DFT results

Compound; Symmetry; Case; Method; Remark; Result
amorphous oxide with a metal composition of In:Ga:Zn = 1:3:2; -; "O atom (bonded to 3 Ga and 1 Zn; 2.67 Å from the defect) at interstitial H (charge +1; as a hydroxyl; nearest metals Ga at 2.5 Å, In at 2.6 Å, Zn at 2.7 Å, Ga at 2.9 Å and Ga at 3.3 Å)"; LAK on r2SCAN geometries; "such values missed their lab check; a learned potential made the glass"; electric quadrupole coupling constant C_Q of the O-17 nucleus -2.20 MHz
the gas-phase reaction Al(Me-amd)Cl2 → Al(CH3NC(CH3)NCH2)Cl2 + H; -; Me-amd: N,N'-dimethylacetamidinate; ωB97M(2)//PBE0-D3(BJ); not checked against measurements; ΔH_298K of reaction 375.7 kJ mol⁻¹
Si0.5Ge0.5(100)-(2×1):H (one H bonded to each dimer atom); -; "gain peak (mostly the antisymmetric C-H stretch of CH3 bonded to N; the higher in wavenumber of 2 such) in the infrared difference spectrum (after less before, reacting groups only, field normal to the surface, 20 cm-1 line width) of the step Si-H* + Hf(NMe2)4 → Si-Hf(NMe2)3* + HNMe2, simulation cell of 1.2 nm²"; r2SCAN+rVV10; "one random arrangement of the alloy; the product may have lower forms"; band position (harmonic approximation) 3083 cm-1
antiparallel PtSe2/HfS2 heterobilayer (PtSe2 on top) sliding from AbC AcB to AbC BaC stacking; -; sites labeled bottom to top, uppercase for anions and lowercase for cations, strained to the same lattice parameter; r2SCAN+rVV10; not checked against measurements; "lattice const. 3.657 angstrom; in-plane biaxial strain of the HfS2 layer 0.82 %; in-plane biaxial strain of the PtSe2 layer -0.82 %; Δ(V_vac,top − V_vac,bottom) -82.2 mV; switchable vertical polarization in 2D (half the absolute difference in areal dipole density between the two states) 0.364 pC/m; interlayer binding energy (in AbC AcB stacking) 17.64 meV/Å²"
alpha-Al2O3; R-3c, No. 167; C dopant on an O site paired with a N dopant on an O site, charge +3, atom: C with 1 N at 1.29 Å, 1 O at 1.47 Å and 2 Al at 2.18 to 2.22 Å, part of the defect; HSE06 ΔSCF on r2SCAN geometries; such values missed their lab check; C 1s core-level binding energy shift relative to substitutional C on the Al site in charge state +1 -2.97 eV
gaseous Hf(OMe)4(OMe2); -; -; PBE0-D3(BJ); -; "shortest Hf-O distance, centre to ligand 1.914 angstrom; longest center-to-ligand Hf-O distance 2.390 angstrom; intrinsic atomic orbital charge on the central Hf 1.58 e; q(Hf) of the central atom from Bader analysis 2.71 e"
the MnP-type PtSi(010) / 7 atomic planes of N-terminated rock-salt TiN(111) / MnP-type PtSi(010) junction; -; listed from the bottom up, matched at 3:13:3 surface cells, strained by up to 2.8%, each crystal's close-packed rows turned from the last one's by 1° then 1°; DFT (r2SCAN); "an idealized interface; a lower structure may exist"; "interlayer distance between TiN and the upper PtSi 1.73 angstrom; smallest nitrogen-silicon distance between the TiN and the upper PtSi 1.72 angstrom; smallest nitrogen-platinum distance between the TiN and the upper PtSi 2.05 angstrom; smallest titanium-silicon distance between the TiN and the upper PtSi 2.58 angstrom; smallest titanium-platinum distance between the TiN and the upper PtSi 3.07 angstrom"
gas-phase dissociative electron attachment e⁻ + AlH3(OMe2) → AlH2(OMe2)⁻ (as loosely held pieces) + H; -; -; ωB97M-V//ωB97X-D3(BJ); not checked against measurements; thermodynamic energy threshold E_thr at 0 K 3.27 eV
step AlF(ad) + H(ad) → Al(ad) + HF(ad) on the Al termination of Al3Ti(110); -; -; RPBE//rev-vdW-DF2; a lower path, on which other bonds change too, may exist; activation barrier with respect to the separately adsorbed reactants 2.01 eV
gaseous Ni(CO)(PH3); -; name: carbonyl(phosphine)nickel; ωB97M-V without VV10//ωB97X-D3(BJ); not checked against measurements; static electronic polarizability (α_xx + α_yy + α_zz)/3 11.8 Å^3
Al3Sc; Pm-3m, No. 221; Co impurity, rich limits from the elemental reference phases or the onset of spontaneous vacancy formation, neglecting secondary compound phases; PBEsol on r2SCAN geometries; the same calculation in r2SCAN missed its lab check; "activation energy for Al-vacancy-mediated diffusion at equilibrium under Al-rich conditions, referenced to the most stable site 3.15 eV; equilibrium E_a for Al-vacancy-assisted diffusion from the ground-state site, Sc-rich 2.52 eV"
perovskite SrTiO3 with 1 La for Sr and 1 Na for Sr in 4 formula units; -; lowest arrangement found, stress-free, space group Amm2, pseudocubic axes a ≤ b ≤ c, single domain at 0 K and fixed strain; DFT-LDA; "the same calculation in r2SCAN+rVV10 missed its lab check; a very soft mode makes the permittivity uncertain along one axis; functionals disagree over twofold along one direction; functionals disagree on how polar it is; the soft mode is very sensitive to the pseudopotentials; the cell is polar, so this may be a frozen ferroelectric's response; omits the quantum motion that keeps real SrTiO3 non-polar"; "Tr(ε_static)/3 385; a-axis static dielectric constant 670; static dielectric constant along b 325; ε_c(0) 163"
substitutional Mn atom in the topmost atomic layer of the stepped Ir(211) surface; -; -; rev-vdW-DF2; this method missed its lab check on pure metals; "formation energy of substitutional Mn with respect to an isolated Mn atom and elemental solid Ir -4.81 eV; segregation energy E_seg with respect to the same type of site at a depth of 4.6 Å (negative if this site is favoured) -0.37 eV"
post-reaction complex of the ligand exchange Ga(CH3)3 + AlI3 → Ga(CH3)2I + Al(CH3)I2 in the gas phase; -; singlet spin state; ωB97M-V//ωB97X-D3(BJ); not checked against measurements; H(298 K) − ΣH(free reactants, 298 K) -132.2 kJ mol⁻¹
gas-phase reaction PCl2(OMe) → PCl2 + OMe; -; -; r2SCAN-D4//PBE0-D3(BJ); not checked against measurements; reaction enthalpy for bond cleavage at 298 K 335.9 kJ mol⁻¹
amorphous TiO2; -; -; r2SCAN on r2SCAN+rVV10 cells; a learned potential made the glass; calculated E_gap with localized tail states counted 3.01 eV
RuCp2 adsorbed on Ru(0001) precovered with 10.1 O per nm²; -; A = 1.59 nm²; rev-vdW-DF2; "this method missed its lab check on clean surfaces; includes a transfer of charge that depends on the cell, and is probably overstated"; E_ads (negative if bound) -0.85 eV
dissociation of adsorbed AlClI2 into adsorbed AlI2 and Cl on the Al/Co-terminated CoAl(110) surface; -; -; optB88-vdW//rev-vdW-DF2; "this method puts whole depositions too far uphill; an adsorbate has partly split; a bond is so stretched that an adsorbate may be little more than its pieces"; ΔE_rxn (species adsorbed separately) 0.17 eV
clean amorphous InGaZnO4 surface; -; "C atom (in CH3Al; bonded to 3 H and Al) of the adsorbed product of the step AlMe2* → AlMe* + Me* (earlier: AlMe3 monomer dissociates at its bond to Me), surface concentration Γ = 0.86 nm⁻²"; r2SCAN ΔSCF on r2SCAN+rVV10 geometries; "not checked against measurements; one small patch, and a learned potential made the glass; the product may have lower forms"; "C 1s binding energy shift relative to C bonded to 3 H and Al in gas-phase trimethylaluminum 0.04 eV; initial-state C 1s binding-energy shift vs. C bound to 3 H and Al in gas-phase trimethylaluminum 1.15 eV; final-state (screening) part of the C 1s shift (relative to C bonded to 3 H and Al in gaseous AlMe3) -1.11 eV"
bare copper(100) versus amorphous SiO2, OH coverage 4.1 nm⁻²; -; initial uptake of tetrakis(ethylmethylamido)hafnium with no inhibitor, precursor partial pressure 10 Pa; transition-state theory on optB88-vdW//r2SCAN+rVV10 (no better than guessing on published processes); "r2SCAN+rVV10 missed its lab check on sticking probabilities; first steps on ideal surfaces, not a film's selectivity; one patch of a glass that a learned potential made; the limits are for a further step that takes 1 s or no time; the slab has a lower form; this approach missed its lab check on selectivity; uptake on SiO2 may be too high"; "minimum log10 ratio of the uptake rate on Cu(100) to that on SiO2 at 250 °C -2.0; minimum log10 ratio of the uptake rate on Cu(100) to that on SiO2 at 350 °C -4.3; upper bound for the uptake rate on Cu(100) relative to that on SiO2, as log10, at 250 °C 0.0; upper bound for the uptake rate on Cu(100) relative to that on SiO2, as log10, at 350 °C -0.5"
gas-phase dissociation GeMe3(NCO)⁻ → GeMe2(NCO)⁻ + CH3; -; -; ωB97M-V//ωB97X-D3(BJ); "not checked against measurements; the ion is at best metastable; a dipole-bound anion wouldn't show in this basis"; ΔE of dissociation at 0 K 0.57 eV
alpha-quartz SiO2; -; Mg dopant on a Si site paired with a P dopant on a Si site, charge 0, spin 1/2, about C1 symmetry, nucleus: Mg with 4 O at 1.83 to 1.99 Å, part of the defect, 1.99 Å from the atom with the most spin; DD-PBE0 on HSE06 geometries; "HSE06, which gave the structure, may spread the hole too far; the isotropic part lacks core polarization"; "isotropic part of the ²⁵Mg hyperfine tensor 2.89 MHz; dipolar hyperfine constant b(²⁵Mg) with A∥ = a + 2b -0.29 MHz"
the reaction Ti(NH2)I2* → TiI2* + NH2* on N/Ti-terminated TiN(100); -; -; rev-vdW-DF2; this method puts whole depositions too far uphill; ΔE_rxn (species adsorbed separately) 1.31 eV
gaseous BeS⁻; -; doublet, anion of: beryllium monosulfide; ωB97X-D3(BJ); -; "zero-point vibrational energy (ZPVE) 0.056 eV; ω_harm 903 cm-1"